Calculated properties

Crystal & System & Theory & Remark & Result \\
\hline
gas-phase protolysis NbCp(CO)4 + N2H4 → Nb(NH2NH)(CO)4 + CpH & - & ωB97X-D3(BJ) & - & change in entropy from reactants to products at 298 K and 1 bar 19.4 J/(mol K); ΔZPVE from reactants to products -5.2 kJ/mol \\
gas-phase abstraction by atomic H from Cu(iPr-amd), giving Cu(CH₃CH(CH₃)NC(CH₂)NCH(CH₃)CH₃) and H₂ & iPr-amd: N,N'-diisopropylacetamidinate & ωB97X-D3(BJ) & - & change in entropy from reactants to products at 298 K and 1 bar 16.5 J/(mol K) \\
gas-phase protolysis SiH(N(CH3)2)3 + HCl → SiHCl(N(CH3)2)2 + HN(CH3)2 & - & ωB97X-D3(BJ) & - & change in entropy from reactants to products at 298 K and 1 bar 37.8 J/(mol K); ΔZPVE from reactants to products 13.7 kJ/mol \\
gas-phase ligand-exchange reaction Ti(N(CH₃)₂)4 + SiH(CH₃)₃ → TiH(N(CH₃)₂)3 + Si(CH₃)₃(N(CH₃)₂) & - & ωB97X-D3(BJ) & - & change in entropy from reactants to products at 298 K and 1 bar 6.5 J/(mol K); ΔZPVE from reactants to products -0.4 kJ/mol \\
the gas-phase protolysis WH2Cp2 + CH3SH → WH2(CH3S)Cp + CpH & - & ωB97X-D3(BJ) & - & change in entropy from reactants to products at 298 K and 1 bar 24.2 J/(mol K); ΔZPVE from reactants to products -0.3 kJ/mol \\
gas-phase silylation Cu(P(CH3)3)Cp + SiH4 → Cu(P(CH3)3)(SiH3) + CpH & - & ωB97X-D3(BJ) & - & change in entropy from reactants to products at 298 K and 1 bar 34.7 J/(mol K) \\
the gas-phase protolysis BF2CH3 + HF → BF3 + CH4 & - & ωB97X-D3(BJ) & - & change in entropy from reactants to products at 298 K and 1 bar -28.5 J/(mol K); ΔZPVE from reactants to products 4.4 kJ/mol \\
gas-phase abstraction Rh(MeCp)(chd) + Br → Rh(cyclo[CH2CHCHCHCHCH])(MeCp) + HBr & chd: 1,3-cyclohexadiene & ωB97X-D3(BJ) & - & change in entropy from reactants to products at 298 K and 1 bar 38.2 J/(mol K); ΔZPVE from reactants to products -19.5 kJ/mol \\
gas-phase abstraction Ru(PhEt)(chd) + F → Ru(cyclo[C(CHCH3)CHCHCHCHCH])(chd) + HF & PhEt: ethylbenzene, chd: 1,3-cyclohexadiene & ωB97X-D3(BJ) & - & change in entropy from reactants to products at 298 K and 1 bar 22.6 J/(mol K); ΔZPVE from reactants to products -12.7 kJ/mol \\
gas-phase reaction HfCpCl3 + Si(CH3)(OSiH3)3 → Hf(CH3)CpCl2 + SiCl(OSiH3)3 & second reactant: a molecular model of a methyl; surface modeled: a low-k organosilicate & ωB97X-D3(BJ) & - & change in entropy from reactants to products at 298 K and 1 bar 13.6 J/(mol K) \\
gas-phase abstraction Ru(cod)(CO)3 + CH3 → Ru(cyclo[CH2CH2CHCHCH2CHCHCH])(CO)3 + CH4 & cod: 1,5-cyclooctadiene & ωB97X-D3(BJ) & - & change in entropy from reactants to products at 298 K and 1 bar -0.1 J/(mol K); ΔZPVE from reactants to products 3.4 kJ/mol \\
WH₃F₃ + H₂ → WH₄F₂ + HF (gas-phase protonolysis) & - & ωB97X-D3(BJ) & - & change in entropy from reactants to products at 298 K and 1 bar 15.1 J/(mol K); ΔZPVE from reactants to products 16.2 kJ/mol \\
gas-phase ligand exchange PtH(MeCp)(CH3)2 + BH3 → PtH2(MeCp)(CH3) + BH2CH3 & - & ωB97X-D3(BJ) & - & change in entropy from reactants to products at 298 K and 1 bar 17.4 J/(mol K); ΔZPVE from reactants to products 2.3 kJ/mol \\
gas-phase oxidative addition Ru(PhEt) + PH3 → RuH(PhEt)(PH2) & PhEt: ethylbenzene & ωB97X-D3(BJ) (ωB97X-V for some structures) & - & change in entropy from reactants to products at 298 K and 1 bar -167.0 J/(mol K); ΔZPVE from reactants to products 11.8 kJ/mol \\
the gas-phase protolysis Ti(CH3)2Cp2 + N2H4 → Ti(NH2NH)(CH3)Cp2 + CH4 & - & ωB97X-D3(BJ) & - & change in entropy from reactants to products at 298 K and 1 bar -27.7 J/(mol K); ΔZPVE from reactants to products -1.9 kJ/mol \\
the gas-phase abstraction Ta(CH3)3Cl2 + NH2 → Ta(CH2)(CH3)2Cl2 + NH3 & - & ωB97X-D3(BJ) & - & change in entropy from reactants to products at 298 K and 1 bar 14.5 J/(mol K); ΔZPVE from reactants to products 5.4 kJ/mol \\
Pt(NH₂)Cl(CO)₂ + NH₃ → Pt(NH₂)₂(CO)₂ + HCl (gas-phase protonolysis) & - & ωB97X-D3(BJ) & - & change in entropy from reactants to products at 298 K and 1 bar -10.0 J/(mol K); ΔZPVE from reactants to products -7.2 kJ/mol \\
the gas-phase protolysis TaH2Br3 + H2 → TaH3Br2 + HBr & - & ωB97X-D3(BJ) & - & change in entropy from reactants to products at 298 K and 1 bar 38.0 J/(mol K); ΔZPVE from reactants to products 2.6 kJ/mol \\
homogeneous gas reaction in which RhH(PF₃)₃ oxidatively adds NH₃ to afford RhH₂(NH₂)(PF₃)₃ & - & ωB97X-D3(BJ) & a species has a lower, rearranged form; a species is a high-lying triplet, not what would really form & change in entropy from reactants to products at 298 K and 1 bar -100.5 J/(mol K); ΔZPVE from reactants to products -14.8 kJ/mol \\
gas-phase abstraction MoO2(acac)2 + CH3 → MoO2(CH3C(O)CHC(CH2)O)(acac) + CH4 & acac: acetylacetonate & ωB97X-D3(BJ) & - & change in entropy from reactants to products at 298 K and 1 bar -3.1 J/(mol K); ΔZPVE from reactants to products 4.5 kJ/mol \\
gas-phase reaction of the acetylacetonate complex Ir(acac)(CO)₂ with CH₃SH to form Ir(CH₃S)(CO)₂ and enol acetylacetone & Hacac: acetylacetone (enol), acac: acetylacetonate & ωB97X-D3(BJ) & - & change in entropy from reactants to products at 298 K and 1 bar 20.6 J/(mol K); ΔZPVE from reactants to products 4.0 kJ/mol \\
homogeneous gas reaction in which PtCl₂(CO) oxidatively adds HF to afford PtHCl₂F(CO) & - & ωB97X-D3(BJ) & a species has a lower, rearranged form & change in entropy from reactants to products at 298 K and 1 bar -139.4 J/(mol K); ΔZPVE from reactants to products 3.9 kJ/mol \\
gas-phase abstraction SiH(N(CH3)2)3 + H → Si(N(CH3)2)3 + H2 & - & ωB97X-D3(BJ) & - & change in entropy from reactants to products at 298 K and 1 bar 36.3 J/(mol K) \\
the gas-phase oxidative addition MoHCp(CO)2 + Si2H6 → MoH(SiH3)2Cp(CO)2 & - & ωB97X-D3(BJ) & - & change in entropy from reactants to products at 298 K and 1 bar -176.1 J/(mol K); ΔZPVE from reactants to products 10.7 kJ/mol \\
gas-phase protolysis Ti(N(CH3)2)2Cl2 + CH3OH → Ti(N(CH3)2)2(CH3O)Cl + HCl & - & ωB97X-D3(BJ) & - & change in entropy from reactants to products at 298 K and 1 bar -17.0 J/(mol K); ΔZPVE from reactants to products -11.4 kJ/mol \\
Ga(CH₃)₃ + H₂O₂ → Ga(CH₃)₂(OOH) + CH₄ (gas-phase protonolysis) & - & ωB97X-D3(BJ) & - & change in entropy from reactants to products at 298 K and 1 bar -15.6 J/(mol K) \\
gas-phase ligand exchange MoCp(CO)2(NO) + Al(CH3)3 → Mo(CH3)(CO)2(NO) + Al(CH3)2Cp & - & ωB97X-D3(BJ) & - & change in entropy from reactants to products at 298 K and 1 bar 29.8 J/(mol K); ΔZPVE from reactants to products -6.5 kJ/mol \\
gas-phase protolysis TaH2Cp2I + HI → TaHCp2I2 + H2 & - & ωB97X-D3(BJ) & - & change in entropy from reactants to products at 298 K and 1 bar -18.1 J/(mol K); ΔZPVE from reactants to products -5.2 kJ/mol \\
GeH₄ + HN(CH₃)₂ → GeH₃N(CH₃)₂ + H₂ (gas-phase protonolysis) & - & ωB97X-D3(BJ) & - & change in entropy from reactants to products at 298 K and 1 bar -21.7 J/(mol K); ΔZPVE from reactants to products -18.0 kJ/mol \\
vapor-phase conversion of ScBr₃ to Sc(N(CH₃)₂)Br₂ by protonolysis with HN(CH₃)₂ (byproduct HBr) & - & ωB97X-D3(BJ) & - & change in entropy from reactants to products at 298 K and 1 bar -13.2 J/(mol K); ΔZPVE from reactants to products -14.6 kJ/mol \\
the gas-phase reaction AlCp3 → AlCp2 + Cp & - & PBE0-D3(BJ) & not checked against measurements & ΔS(298 K, 1 bar) for the reaction 208 J/(mol K) \\
B(CH₃)₂(NH₂) + NH₃ → B(CH₃)(NH₂)₂ + CH₄ (gas-phase protonolysis) & - & ωB97X-D3(BJ) & - & change in entropy from reactants to products at 298 K and 1 bar -9.0 J/(mol K); ΔZPVE from reactants to products 0.3 kJ/mol \\